First-principles data

## Nb$_{4}$CrSi$_{3}$ in I4/mcm, (101) slab, 6.6-Å-thick slab
PBEsol results
remark: doubtful
E$_{vac}$ − E$_{F}$: 4.06 eV